DFT results

[optB88-vdW//r2SCAN+rVV10] bare TiN(100), (2,4-dimethylpentadienyl)(ethylcyclopentadienyl)ruthenium adsorbed on a full inhibitor layer of 3-hexyne (bound by hexyne → C6H9* + ½ H2; 2.8 per nm²), less one molecule per cell,, 1.78 nm² cell (remark: not checked against measurements; its electronic state is in doubt): molecular adsorption energy (negative if bound) = -1.18 eV
[ωB97M-V//r2SCAN+rVV10] amorphous SiO2 with 4.1 OH per nm², H2O adsorbed on a full inhibitor layer of ethanol (bound by EtOH + OH* → C2H5O* + H2O; 3.4 per nm²), 1.45 nm² cell (remark: r2SCAN+rVV10 missed its lab check on layers' densities and losses; one patch of a glass that a learned potential made; the slab has a lower form): molecular adsorption energy (negative if bound) = -0.55 eV
[r2SCAN+rVV10] bare Ru(0001), tetrakis(tert-butoxo)hafnium adsorbed on a full inhibitor layer of acetylacetone (enol) (bound by Hacac → C5H7O2* + ½ H2; 2.5 per nm²), less one molecule per cell,, 1.57 nm² cell (remark: not checked against measurements): molecular adsorption energy (negative if bound) = -1.29 eV
[HSE06-D3(BJ)//r2SCAN+rVV10] amorphous Si3N4 with 4.3 NH2 and 4.3 NH per nm², RuO4 adsorbed on a full inhibitor layer of benzotriazole (bound by benzotriazole + NH2* → C6H4N3* + NH3; 3.4 per nm²), less one molecule per cell,, 1.16 nm² cell (remark: not checked against measurements; one patch of a glass that a learned potential made; the slab has a lower form): molecular adsorption energy (negative if bound) = -0.68 eV
[RPBE//r2SCAN+rVV10] bare W(110), methoxytrimethylsilane adsorbed, 1.13 nm² cell (remark: not checked against measurements): molecular adsorption energy (negative if bound) = 0.43 eV
[r2SCAN+rVV10] amorphous Al2O3 with 7.2 OH per nm², MoO2Cl2 adsorbed on a full inhibitor layer of CF3C2H4SH (bound by CF3C2H4SH + OH* → C3H4SF3* + H2O; 2.7 per nm²), 1.11 nm² cell (remark: not checked against measurements; one patch of a glass that a learned potential made; the slab has a lower form): molecular adsorption energy (negative if bound) = -1.33 eV
[optB88-vdW//r2SCAN+rVV10] clean (111) facet of Cu, tetrakis(dimethylamido)hafnium adsorbed on a full inhibitor layer of butylphosphonic acid (bound by BuPO3H2 → PC4H10O3* + ½ H2; 5.4 per nm²), 1.48 nm² cell (remark: not checked against measurements): molecular adsorption energy (negative if bound) = -0.75 eV
[HSE06-D3(BJ)//r2SCAN+rVV10] OH-terminated amorphous TiO2 (4.1 OH nm⁻²), tricarbonyl(trimethylenemethane)ruthenium adsorbed on a full inhibitor layer of butylphosphonic acid (bound by BuPO3H2 + OH* → PC4H10O3* + H2O; 3.4 per nm²), 1.46 nm² cell (remark: not checked against measurements; one patch of a glass that a learned potential made): molecular adsorption energy (negative if bound) = -0.76 eV
[r2SCAN+rVV10] clean (110) facet of Mo, TaCl5 adsorbed on a full inhibitor layer of butanethiol (bound by BuSH → C4H9S* + ½ H2; 5.9 per nm²), less one molecule per cell,, 1.54 nm² cell (remark: not checked against measurements; the adsorbed precursor is ionized, so this holds only at about one per cell): molecular adsorption energy (negative if bound) = -0.76 eV
[RPBE//r2SCAN+rVV10] bare C54-TiSi2(001), bis(2,4-dimethylpentadienyl)ruthenium adsorbed, 1.57 nm² cell (remark: not checked against measurements; crowded by its periodic images; includes a rearrangement of the surface; the adsorbed molecule has a nearly broken bond; the slab has a lower form): molecular adsorption energy (negative if bound) = -0.92 eV